PBEsol predicts that A15 Nb₃Pt has a density of states within about 0.2 eV of the Fermi level of 1.210 states/eV per atom.
HSE06+D3(BJ) gives magnesium orthosilicate in P3̄m1 (-3% (101̄0) biaxial strain) a calculated band gap of 6.85 eV. As measured, unstrained Mg2SiO4 (forsterite, Pnma) has a band gap of 7.8 eV.